DFT results

low-cristobalite SiO$_{2}$(101) (single-silanol coverage: 4.9 nm⁻²), band of the antisymmetric C-H stretch of CH3 bonded to Si (6 modes per cell) at the reacting site before the step O-SiMe3* + MgCp2 → O-Mg(C5H5)* + Si(C5H5)Me3 (earlier: SiMe3(NMe2) binds at O-H and loses NMe2 as HNMe2), 1.6 nm² cell | r²SCAN+rVV10 (remark: such values missed their lab check in r2SCAN+rVV10) | harmonic wavenumber of the band's lowest mode 3089 cm-1 | harmonic wavenumber of the band's highest mode 3098 cm-1 | harmonic wavenumber (as seen by a field normal to the surface) 3097 cm-1 | harmonic wavenumber (as seen by a field parallel to the surface) 3091 cm-1